DFT results

Pd7Pb (Fm-3m, no. 225), at 8 GPa by PBEsol+DMFT -> calculated band-gap energy 0.00 eV
PbAt2 (R-3m) by r2SCAN+rVV10 -> calculated band-gap energy 1.85 eV